DFT results

- Zr5Al2Sn (Fmmm), Ti substituting for Zr (14-fold site), 1 in 20: r²SCAN DOS near E_F (about ±0.4 eV) 1.114 states/eV per atom
- Ba2Pt6GaGe (R-3m), neutral Pt interstitial, 30-atom cell: PBEsol DOS near E_F (about ±0.4 eV) 0.408 states/eV per atom
- monoclinic Fe3Co2Pt3Ni4 intermetallic (#6), V_Co^{×} center (next to 4 Fe, 2 Ni and 6 Pt), 24 atoms/cell: PBEsol DOS near E_F (about ±0.4 eV) 0.875 states/eV per atom, spin polarisation of the electronic states near the Fermi level -43.57 %, net μ_spin per cell 29.52 Bohr magnetons, largest atomic spin magnetic moment 2.986 Bohr magnetons
- tetragonal HfPdCu intermetallic (#123): HSE06 DOS near E_F (about ±0.4 eV) 0.347 states/eV per atom
- tetragonal FeRhNi6 intermetallic (#123), Mn_Fe center, 1 in every 4 substituted: r²SCAN DOS near E_F (about ±0.4 eV) 0.963 states/eV per atom, spin polarisation of the electronic states near the Fermi level -66.79 %, net μ_spin per cell 35.1 Bohr magnetons, largest atomic spin magnetic moment 3.676 Bohr magnetons
- Pt3Se4Te2 (R3), Sb substituting for Te (site 2 of 2), 1 in 8: r²SCAN-L DOS near E_F (about ±0.4 eV) 0.284 states/eV per atom
- NbMo8 (I4/mmm): r²SCAN DOS near E_F (about ±0.4 eV) 0.565 states/eV per atom
- T′-La438: vdW-DF DOS near E_F (about ±0.4 eV) 0.328 states/eV per atom